First-principles data

## IrCu2 [P-3m1]
PET-OMAD-S (machine-learned potential) results
lowest optical phonon frequency at Γ (imaginary shown as negative): 93.65 cm⁻¹

## ordered ZnS0.25Se0.25Te0.5 [Cm]
HSE06@PBE results
theoretical band gap Eg: 1.3 eV

## NaAgS [Pnma]
PBE results
a-axis lattice constant: 7.712 Å
lattice parameter b: 4.404 Å
c-axis length: 8.589 Å
density: 3.710 g/cm3
average nearest-neighbor distance: 2.581 Å
min. Na–1NN distance: 2.782 Å

## LaYV2O6 [P4/mmm]
PBE results
cell volume per atom: 12 Å³/atom

## AlCu [R-3m]
PBE results
a-axis lattice constant: 2.781 Å
c-axis length: 12.38 Å
density: 5.441 g/cm3
average nearest-neighbor distance: 2.614 Å
min. Al–1NN distance: 2.614 Å
longest Al bond length in the first coordination shell: 2.781 Å
observed: AlCu (η, C2/m): density 5.31 g/cm³

## ordered Sc0.5In0.5N [Cm], ε_[010] = -1.5%, uniaxial
PBE results
theoretical band gap Eg: 1.4 eV

## ordered Ga0.75Al0.25As [R3m], ε_[1-100] = +1%, uniaxial
PBEsol results
E_strain: 0.779 meV atom⁻¹
uniaxial normal stress (compression negative): 1.099 GPa

## 1H-CaAlSi [P-6m2], +1.5% isotropic strain within the (0001) plane
MACE-MPA-0 (machine-learned potential) results
remark: without LO-TO splitting
ω_max(Γ): 400 cm⁻¹